Calculated properties

Within r2SCAN on r2SCAN+rVV10 geometries, a freestanding Hf₀.₅Zr₀.₅O₂ membrane with (1̄11) faces and 6 cation layers, derived from the monoclinic P21/c polymorph (Hf and Zr in alternate planes, bare, doped with 2 Gd for Hf and 1 O vacancy per 44 Å² cell, dopants in the second cation layer) (remark: not checked against measurements; includes a move of the O vacancy to the surface) is found to have a dopant solution energy (bixbyite Gd₂O₃ consumed, monoclinic HfO₂ formed) of 0.253 eV per Gd and a Δ(E_vac,near − E_vac,far) on doping (faces near to and far from the dopants) of -0.34 eV. a free-standing (100) film of 6 cation layers cut from polar orthorhombic (Pca21) HfO2 (polar axis c, 1×2 cell, bare, doped with 2 Gd for Hf and 1 O vacancy per 51 Å² cell, dopants in the outermost cation layer) was studied in LDA on r2SCAN+rVV10 geometries (remark: not checked against measurements; the doped film is only metastable), where its dopant solution energy (bixbyite Gd₂O₃ consumed, monoclinic HfO₂ formed) equals -0.151 eV per Gd and its Δ(E_vac,near − E_vac,far) on doping (faces near to and far from the dopants) equals -0.96 eV. Within LDA on r2SCAN+rVV10 geometries, a freestanding ZrO₂ membrane with (1̄11) faces and 6 cation layers, derived from the monoclinic P21/c polymorph (2 substitutional Gd (Zr site, second cation layer) and 1 V_O per 44 Å² supercell, clean slab) (remark: not checked against measurements) is found to have a dopant solution energy (bixbyite Gd₂O₃ consumed, monoclinic ZrO₂ formed) of 0.213 eV per Gd and a Δ(E_vac,near − E_vac,far) on doping (faces near to and far from the dopants) of -0.08 eV.